{"formula": "the reaction Ni(acac)2(g) + 6 NH3(g) → Ni(s) + 6 HCN(g) + 4 CO(g) + 13 H2(g)", "case": "acac: acetylacetonate", "xc": "optB88-vdW//rev-vdW-DF2", "remark": "this method missed its lab check, putting depositions too far uphill", "electronic reaction energy [eV]": 18.32, "reaction free energy with each gas at 1 bar (200 °C) [eV]": 4.59, "reaction free energy with each gas at 1 bar (300 °C) [eV]": 2.40, "reaction free energy with each gas at 1 bar (400 °C) [eV]": 0.18}
{"formula": "reaction WOCl4(g) + CH3OH(g) → W(s) + CO(g) + 1/2 O2(g) + 4 HCl(g)", "xc": "r2SCAN+rVV10//rev-vdW-DF2", "remark": "this method missed its lab check, putting depositions too far uphill", "electronic reaction energy [eV]": 5.49, "reaction free energy with each gas at 1 bar (200 °C) [eV]": 2.78, "reaction free energy with each gas at 1 bar (300 °C) [eV]": 2.31, "reaction free energy with each gas at 1 bar (400 °C) [eV]": 1.84}
{"formula": "reaction 4 Ni2Al3(s) + [Al(N(CH3)2)3]2(g) → 8 NiAl(s) + 6 AlN(s) + 3 C(s) + 9 CH4(g)", "xc": "rev-vdW-DF2", "remark": "this method missed its lab check, putting depositions too far uphill", "electronic reaction energy [eV]": -16.70, "reaction free energy with each gas at 1 bar (200 °C) [eV]": -22.25, "reaction free energy with each gas at 1 bar (300 °C) [eV]": -23.23, "reaction free energy with each gas at 1 bar (400 °C) [eV]": -24.19}
{"formula": "deposition of solid Mo from MoCl5 vapor and 5/6 equiv of gaseous Al(CH3)3 with 5/6 AlCl3 and 5/2 CH3Cl as gaseous byproducts", "xc": "RPBE//rev-vdW-DF2", "remark": "this method missed its lab check, putting depositions too far uphill", "electronic reaction energy [eV]": -1.33, "reaction free energy with each gas at 1 bar (200 °C) [eV]": -2.00, "reaction free energy with each gas at 1 bar (300 °C) [eV]": -2.14, "reaction free energy with each gas at 1 bar (400 °C) [eV]": -2.28}
{"formula": "the reaction 5 TiCl4(g) + 16 SiH2Cl2(g) → Ti5Si3(s) + 13 SiCl4(g) + 16 H2(g)", "xc": "r2SCAN+rVV10//rev-vdW-DF2", "remark": "this method missed its lab check, putting depositions too far uphill", "electronic reaction energy [eV]": 1.45, "reaction free energy with each gas at 1 bar (200 °C) [eV]": -0.99, "reaction free energy with each gas at 1 bar (300 °C) [eV]": -1.38, "reaction free energy with each gas at 1 bar (400 °C) [eV]": -1.79}
{"formula": "reaction Ir(C2H4)2Cp(g) + 9/8 NH3(g) → Ir(s) + 7/8 CpH(g) + 7/4 C2H4(g) + 9/8 HCN(g) + 3/2 H2(g)", "xc": "RPBE//rev-vdW-DF2", "remark": "this method missed its lab check, putting depositions too far uphill", "electronic reaction energy [eV]": 1.85, "reaction free energy with each gas at 1 bar (200 °C) [eV]": -0.84, "reaction free energy with each gas at 1 bar (300 °C) [eV]": -1.30, "reaction free energy with each gas at 1 bar (400 °C) [eV]": -1.76}
{"formula": "reaction Rh(C2H4)2(acac)(g) + 1/2 CH3OH(g) → Rh(s) + Hacac(g) + 2 C2H4(g) + 1/2 HCHO(g)", "case": "Hacac: acetylacetone (enol), acac: acetylacetonate", "xc": "optB88-vdW//rev-vdW-DF2", "remark": "this method missed its lab check, putting depositions too far uphill", "electronic reaction energy [eV]": 0.57, "reaction free energy with each gas at 1 bar (200 °C) [eV]": -1.13, "reaction free energy with each gas at 1 bar (300 °C) [eV]": -1.44, "reaction free energy with each gas at 1 bar (400 °C) [eV]": -1.75}
{"formula": "the reaction Cu(hfac)(cod)(g) + 1/2 H2(g) → Cu(s) + Hhfac(g) + cod(g)", "case": "Hhfac: hexafluoroacetylacetone (enol), cod: 1,5-cyclooctadiene, hfac: hexafluoroacetylacetonate", "xc": "RPBE//rev-vdW-DF2", "remark": "this method missed its lab check, putting depositions too far uphill", "electronic reaction energy [eV]": -0.27, "reaction free energy with each gas at 1 bar (200 °C) [eV]": -0.74, "reaction free energy with each gas at 1 bar (300 °C) [eV]": -0.85, "reaction free energy with each gas at 1 bar (400 °C) [eV]": -0.95}
{"formula": "reaction 1/2 [Cu(Me-amd)]2(g) + 2 [AlH(CH3)2]2(g) → CuAl(s) + Al(Me-amd)(CH3)2(g) + 2 Al(CH3)3(g) + 2 H2(g)", "case": "Me-amd: N,N'-dimethylacetamidinate", "xc": "r2SCAN+rVV10//rev-vdW-DF2", "remark": "this method missed its lab check, putting depositions too far uphill", "electronic reaction energy [eV]": -1.22, "reaction free energy with each gas at 1 bar (200 °C) [eV]": -3.10, "reaction free energy with each gas at 1 bar (300 °C) [eV]": -3.46, "reaction free energy with each gas at 1 bar (400 °C) [eV]": -3.82}
{"formula": "reaction 9/13 ZrAl3(s) + Al(CH3)3(g) → 10/13 Al4C3(s) + 9/13 ZrC(s) + 9/2 H2(g)", "xc": "optB88-vdW//rev-vdW-DF2", "remark": "this method missed its lab check, putting depositions too far uphill", "electronic reaction energy [eV]": -0.24, "reaction free energy with each gas at 1 bar (200 °C) [eV]": -2.43, "reaction free energy with each gas at 1 bar (300 °C) [eV]": -2.71, "reaction free energy with each gas at 1 bar (400 °C) [eV]": -3.01}
{"formula": "reaction Ti(C6H6)2(g) + 14 H2(g) + 2 SiH4(g) → TiSi2(s) + 12 CH4(g)", "xc": "optB88-vdW//rev-vdW-DF2", "remark": "this method missed its lab check, putting depositions too far uphill", "electronic reaction energy [eV]": -14.21, "reaction free energy with each gas at 1 bar (200 °C) [eV]": -9.18, "reaction free energy with each gas at 1 bar (300 °C) [eV]": -8.69, "reaction free energy with each gas at 1 bar (400 °C) [eV]": -8.14}
{"formula": "reaction 5 MoOCl4(g) + 4 Si2Cl6(g) + 17 H2(g) → Mo5Si3(s) + 5 SiCl4(g) + 24 HCl(g) + 5 H2O(g)", "xc": "r2SCAN+rVV10//rev-vdW-DF2", "remark": "this method missed its lab check, putting depositions too far uphill", "electronic reaction energy [eV]": 2.66, "reaction free energy with each gas at 1 bar (200 °C) [eV]": -2.41, "reaction free energy with each gas at 1 bar (300 °C) [eV]": -3.63, "reaction free energy with each gas at 1 bar (400 °C) [eV]": -4.80}
{"formula": "reaction Ni(CH2CHCH2)2(g) + 4 SiH3N(CH3)2(g) → NiSi2(s) + 2 SiH3CH2CHCH2(g) + 4 HN(CH3)2(g) + H2(g)", "xc": "r2SCAN+rVV10//rev-vdW-DF2", "remark": "this method missed its lab check, putting depositions too far uphill", "electronic reaction energy [eV]": -1.66, "reaction free energy with each gas at 1 bar (200 °C) [eV]": -2.66, "reaction free energy with each gas at 1 bar (300 °C) [eV]": -2.92, "reaction free energy with each gas at 1 bar (400 °C) [eV]": -3.18}
{"formula": "reaction Ti(N(CH3)2)3Cp(g) + [AlCl3]2(g) + 3 H2(g) → TiAl(s) + AlCp(g) + 3/2 HN(CH3)2(g) + 3/2 CH3NCH2(g) + 6 HCl(g)", "xc": "r2SCAN+rVV10//rev-vdW-DF2", "remark": "this method missed its lab check, putting depositions too far uphill", "electronic reaction energy [eV]": 12.25, "reaction free energy with each gas at 1 bar (200 °C) [eV]": 8.32, "reaction free energy with each gas at 1 bar (300 °C) [eV]": 7.55, "reaction free energy with each gas at 1 bar (400 °C) [eV]": 6.79}
{"formula": "reaction 3 Al(C2H5)3(g) + 1/2 [NiCl2]2(g) → NiAl(s) + 2 Al(C2H5)2Cl(g) + 5/2 C2H4(g) + 5/2 C2H6(g)", "xc": "RPBE//rev-vdW-DF2", "remark": "this method missed its lab check, putting depositions too far uphill", "electronic reaction energy [eV]": -4.38, "reaction free energy with each gas at 1 bar (200 °C) [eV]": -6.37, "reaction free energy with each gas at 1 bar (300 °C) [eV]": -6.76, "reaction free energy with each gas at 1 bar (400 °C) [eV]": -7.14}
{"formula": "reaction Cu(hfac)(cod)(g) + 11/6 [AlH(CH3)2]3(g) → CuAl2(s) + AlH2(hfac)(g) + 5/2 Al(CH3)3(g) + cod(g) + 7/2 CH4(g)", "case": "cod: 1,5-cyclooctadiene, hfac: hexafluoroacetylacetonate", "xc": "rev-vdW-DF2", "remark": "this method missed its lab check, putting depositions too far uphill", "electronic reaction energy [eV]": -1.53, "reaction free energy with each gas at 1 bar (200 °C) [eV]": -4.80, "reaction free energy with each gas at 1 bar (300 °C) [eV]": -5.47, "reaction free energy with each gas at 1 bar (400 °C) [eV]": -6.13}